Simulation summary

Compound & Space group & Functional & Mean atomic volume [Å^3/atom] \\
\hline
Cs2AcU3O12 & R-3m & DFT-r2SCAN & 19 \\
BiGdI$_6$ & C2 & r²SCAN+rVV10 & 43 \\